First-principles data

trigonal Hf2 S2 Se4 Sn1 (#156), +1% uniaxial strain along [11-20] by DD-r2SCANH+SOC => computed lowest direct band-gap energy E$_{dir}$ 2.117 eV
RbRhS2 (R3m) by DD-r2SCANH => computed lowest direct band-gap energy E$_{dir}$ 2.184 eV
rhombohedral Br6 K1 Na1 Pb2 (#146), +2.4% uniaxial strain along [1-100], other dimensions held by LC-ωPBE => computed lowest direct band-gap energy E$_{dir}$ 7.961 eV
orthorhombic Al1 Ga2 In3 P6 (#25) by B3PW91 => computed lowest direct band-gap energy E$_{dir}$ 2.401 eV
chalcopyrite AgInSe$_2$ (#122), -1.5% uniaxial strain along [110] by HSE03 => computed lowest direct band-gap energy E$_{dir}$ 0.809 eV; vs experimental value: unstrained AgInSe2 (chalcopyrite, I-42d): band gap = 1.2 eV (direct)
rhombohedral Hg1 O6 Ti2 Zn1 (#146), +1.2% uniaxial strain along [0001] by hybrid DFT (HSE06) => computed lowest direct band-gap energy E$_{dir}$ 4.022 eV
orthorhombic As1 Ga1 Mg1 O1 (#29) by DFT-PBEsol => computed lowest direct band-gap energy E$_{dir}$ 0.966 eV
cubic CaSiO3 perovskite (Pm-3m), +2% uniaxial strain along [001] by hybrid DFT (HSE06) => computed lowest direct band-gap energy E$_{dir}$ 6.809 eV, E$_{strain}$ 3.053 meV per atom, uniaxial stress (tension positive) 5.270 GPa
orthorhombic Ag1 As1 Cu2 S4 (#31) by hybrid DFT (HSE06) => computed lowest direct band-gap energy E$_{dir}$ 1.158 eV
tetragonal Ca1 Sn1 Te2 (#123) by MS2 (remark: doubtful: the gap is so narrow that the bands may be crossed or inverted) => computed lowest direct band-gap energy E$_{dir}$ 0.122 eV
cubic Cs1 N4 Rb1 V2 (#216), +2% uniaxial strain along [110] by DD-RSH-CAM => computed lowest direct band-gap energy E$_{dir}$ 1.335 eV
zinc blende GaN (#216), +2.4% shear strain between [110] and [001] by DD-r2SCANH => computed lowest direct band-gap energy E$_{dir}$ 3.243 eV; vs experimental value: unstrained GaN (zinc blende, F-43m): band gap = 3.28 eV (direct)
InGa2AlP4 (Pmm2) by DD-RSH-CAM => computed lowest direct band-gap energy E$_{dir}$ 2.336 eV
YNbS4 (P2/c) by hybrid DFT (HSE06) => computed lowest direct band-gap energy E$_{dir}$ 1.756 eV
LaYO4 (P1), +3% biaxial strain in the (010) plane by hybrid DFT (HSE06) => computed lowest direct band-gap energy E$_{dir}$ 4.721 eV, E$_{strain}$ 13.88 meV per atom, avg. in-plane stress (+ = tension) 4.913 GPa
Sr2TaNbF14 (Pm), +1.5% biaxial strain in the (001) plane, other dimensions held by mBEEF => computed lowest direct band-gap energy E$_{dir}$ 5.427 eV